Computed values

TeS (space group P3₂21)
functional: r²SCAN+D4
elastic shear modulus: 10 GPa
elastic modulus (E): 25 GPa

Si₁₉As₆H₆F₄ (space group P3)
functional: DFT-r2SCAN
elastic shear modulus: 29 GPa
elastic modulus (E): 70 GPa

CaV₄O₁₁ (space group C2/m)
functional: DFT-r2SCAN
elastic shear modulus: 23 GPa
elastic modulus (E): 55 GPa

InPSe₂S₂ (space group P1)
functional: r²SCAN+rVV10
elastic shear modulus: 13 GPa
elastic modulus (E): 34 GPa

InPb₂ (space group P3̄m1)
functional: DFT-r2SCAN
elastic shear modulus: 6 GPa
elastic modulus (E): 16 GPa

Zn₃FeB₆O₁₃ (space group Cm)
functional: r²SCAN+U
elastic shear modulus: 90 GPa
elastic modulus (E): 235 GPa

Ca₄ThIr (space group I4/m)
functional: DFT-r2SCAN
elastic shear modulus: 17 GPa
elastic modulus (E): 42 GPa

PtTiO₄ (space group I4₁md)
functional: r²SCAN+U
elastic shear modulus: 89 GPa
elastic modulus (E): 239 GPa

Mg₃H₄O (space group P3̄m1)
functional: r²SCAN+rVV10
elastic shear modulus: 28 GPa
elastic modulus (E): 67 GPa

CaZr₃N₄ (space group Pm3̄m)
functional: DFT-r2SCAN
elastic shear modulus: 166 GPa
elastic modulus (E): 401 GPa

Tl₄TiSnO₆ (space group Pmn2₁)
functional: r²SCAN+U
elastic shear modulus: 14 GPa
elastic modulus (E): 33 GPa

Li₄Ag₂Te₃ (space group P3̄m1)
functional: r²SCAN+D4
elastic shear modulus: 14 GPa
elastic modulus (E): 38 GPa